We ran WC+SOC on the (11-20) surface plane of CuPt-ordered GaP0.5As0.5 (film thickness 8.0 Å) and found that its EA is 4.06 eV.